crystal  symmetry  functional  volume per atom [Å^3/atom]
ordered SnZr0.5Ti0.5O3  #25  MACE-MPA-0 (machine-learned potential)  15.0